Simulation summary

With r2SCAN, we obtain for tetragonal AuCu2Al [P4/mmm, #123] (on the lattice of PdCu2Al) an elastic modulus C13 of 160.4 GPa, an elastic modulus C33 of 247.4 GPa, an elastic modulus C44 of 85.14 GPa and a Poisson's ratio ν_H in the Hill approximation of 0.382.

With HSE06, we obtain for rhombohedral MgSn2P2 [R-3m, #166] a mean atomic volume of 22.3 Å³ per atom.

Calculations on monoclinic Ba2AlGeP [P21/m, #11] with SG4 yield an isotropic shear modulus μ (Hill approximation) of 11.32 GPa, a Young's modulus E in the Hill approximation of 29.23 GPa, a Poisson's ratio ν_H in the Hill approximation of 0.292, a polycrystalline P-wave velocity of 2.994 km/s, a transverse acoustic velocity v_T in polycrystalline form of 1.624 km/s and a Debye temperature from elastic wave velocities of 171.1 K.

Calculations on orthorhombic PbZrO3 [Amm2, #38] with RS-DDH+SOC yield a calculated E_gap of 3.70 eV.

Calculations on tetragonal TiCo5As [P4/mmm, #123] with optPBE-vdW yield a magnetization M of 0.46 μB/atom.

Calculations on cubic MoS2 [Pa-3, #205] (at 2 GPa) with LDA yield a calculated E_gap of 0.00 eV.

Calculations on orthorhombic AgIn5 [Cmmm, #65] (-0.8% biaxial strain in the (100) plane) with PBEsol yield a mean atomic volume of 23.4 Å³ per atom.

Calculations on tetragonal Ti3MoRu3Co [P4mm, #99] with BLYP yield a density of electronic states g(E) within roughly 0.2 eV on either side of the Fermi level of 0.989 states/eV per atom.